Simulation summary

[optB88-vdW] Ni2BaAs2 (space group I4/mmm), at 20 GPa: N(E) within ~0.2 eV of EF = 0.530 states/eV per atom
[DFT (PBEsol)] MoVGeSi3 (space group Amm2), at 1.5 GPa: N(E) within ~0.2 eV of EF = 0.365 states/eV per atom
[DFT-LDA] TaMoS4, 2D form, cell parameters taken from MoReS4: N(E) within ~0.2 eV of EF = 0.542 states/eV per atom
[r2SCAN meta-GGA] RuCuBC (space group Amm2), on the lattice of CoCuBC: N(E) within ~0.2 eV of EF = 0.335 states/eV per atom, average band velocity magnitude at EF = 4.184 10⁵ m/s
[BLYP] C54 TiSi2: N(E) within ~0.2 eV of EF = 0.362 states/eV per atom
[DFT (PBE)] TiHfGe2 (space group Amm2): N(E) within ~0.2 eV of EF = 0.444 states/eV per atom, average band velocity magnitude at EF = 4.107 10⁵ m/s
[SCAN] Ni3Nb3GeSi2 (space group P-62m), at 12 GPa: N(E) within ~0.2 eV of EF = 0.707 states/eV per atom
[r2SCAN meta-GGA] Ti3Hf2N5 (space group C2/m): N(E) within ~0.2 eV of EF = 0.402 states/eV per atom
[AM05] Ge3C (space group P21/m): N(E) within ~0.2 eV of EF = 0.165 states/eV per atom
[DFT (PBE)] NiRhRuCu (space group F-43m): N(E) within ~0.2 eV of EF = 1.077 states/eV per atom, average band velocity magnitude at EF = 1.818 10⁵ m/s
[DFT (PBE)] TaHf (space group C2/m): N(E) within ~0.2 eV of EF = 1.308 states/eV per atom
[DFT-LDA] Cu5IrWTi3 (space group Amm2), at 8 GPa: N(E) within ~0.2 eV of EF = 0.636 states/eV per atom